interstitial O in amorphous InGaZnO4 of low density (5.24 g/cm³) was studied in HSE06 hybrid DFT (remark: a learned potential made the glass; not checked against measurements; it may sooner change its charge at most sites; a lower hop is often missed), where its standard deviation over sites of the lowest single-hop barrier (charge 0, the O-O bond passes to another pair of O) equals 0.28 eV.

Within HISS, V_O in a-Sn-Zn-O (Sn:Zn = 2:1) (remark: a learned potential made the glass; not checked against measurements) is found to have a standard deviation over sites of the lowest single-hop barrier (charge +2, the vacancy moves) of 0.60 eV.